First-principles data

a single Cu adatom at an A step (with a square microfacet), with Ag in every second site of its edge, of Cu(111) by DFT-PBEsol (remark: the same calculation in r2SCAN+rVV10 missed its lab check on barriers; the added element's arrangement is assumed) => hopping barrier on the upper terrace 0.065 eV, hopping barrier along the step's foot 0.305 eV, barrier for descending the step by a hop, from its upper edge 0.791 eV, Ehrlich-Schwoebel barrier by a hop (descent saddle less terrace saddle) 0.649 eV, barrier for descending the step by exchange, from its upper edge 0.341 eV, Ehrlich-Schwoebel barrier by exchange (descent saddle less terrace saddle) 0.200 eV
single Rh adatom at a B-type step on Rh(111) with 50% Ag in the edge row, at every other site by r2SCAN+rVV10 (remark: this method missed its lab check on barriers; the adatom is metastable, as it's lower once it enters or rearranges the surface; the slab's magnetism may be an artefact; the added element's arrangement is assumed) => hopping barrier on the upper terrace 0.250 eV, hopping barrier along the step's foot 0.666 eV, barrier for descending the step by a hop, from its upper edge 1.293 eV, Ehrlich-Schwoebel barrier by a hop (descent saddle less terrace saddle) 1.019 eV, barrier for descending the step by exchange, from its upper edge 0.219 eV, Ehrlich-Schwoebel barrier by exchange (descent saddle less terrace saddle) -0.055 eV
lone Ru adatom at an A step (square microfacet) of Ru(0001), with Ta at every third step-edge site by RPBE (remark: the same calculation in r2SCAN+rVV10 missed its lab check on barriers; the added element's arrangement is assumed) => hopping barrier on the upper terrace 0.651 eV, hopping barrier along the step's foot 1.065 eV, barrier for descending the step by a hop, from its upper edge 0.949 eV, Ehrlich-Schwoebel barrier by a hop (descent saddle less terrace saddle) 0.149 eV, barrier for descending the step by exchange, from its upper edge 0.558 eV, Ehrlich-Schwoebel barrier by exchange (descent saddle less terrace saddle) -0.241 eV
a single Mo adatom at a close-packed step, with W in every second site of its edge, of Mo(110) by DFT-PBEsol (remark: the same calculation in r2SCAN+rVV10 missed its lab check on barriers; the added element's arrangement is assumed) => hopping barrier on the upper terrace 0.685 eV, hopping barrier along the step's foot 0.734 eV, barrier for descending the step by a hop, from its upper edge 1.698 eV, Ehrlich-Schwoebel barrier by a hop (descent saddle less terrace saddle) 1.309 eV, barrier for descending the step by exchange, from its upper edge 0.728 eV, Ehrlich-Schwoebel barrier by exchange (descent saddle less terrace saddle) 0.338 eV